{"compound": "monoclinic Zn2Sn2As3Sb", "space_group": "C2, no. 5", "method": "PBEsol", "mean atomic volume [Å^3/atom]": 26.4}
{"compound": "trigonal SrOs2O6", "space_group": "P-31m, no. 162", "system": "+1% biaxial strain in the (0001) plane", "method": "r2SCANh", "mean atomic volume [Å^3/atom]": 13.9}